When RbBiSeTe (space group R3m, rhombohedral) is calculated with DD-RSH-CAM, the calculated energy gap is 1.75 eV.
When A15 V₃Ir (+3.6% (111) biaxial strain, out-of-plane dimension fixed) is calculated with HSE06, the calculated energy gap is 0.00 eV. When unstrained V3Ir (A15, Pm-3n) is measured, the band gap is 0 eV (a metal, no gap).